DFT results

crystal; space group; system; functional; remark; relative energy E_rel vs. the CsCl-type polymorph [meV/atom]
TiZn; #166; -; r2SCAN; doubtful: it includes the strain energy of another functional's geometry; 201.7
lithium auride (LiAu); #141; -; SCAN; doubtful: it includes the strain energy of another functional's geometry; 43.44
thallium(I) iodide (TlI); #225; -; r2SCAN; doubtful: it includes the strain energy of another functional's geometry; -20.65
FeNi; #166; -; PBE; doubtful: it includes the strain energy of another functional's geometry; -74.63
AlCu; #221; initial space group P4/mmm; SevenNet-0 (machine-learned potential); -; 0.00
CoFe; #65; -; PET-OMat-S (machine-learned potential); -; 43.07
NiTi; #166; -; MEAM (force field); -; 401.8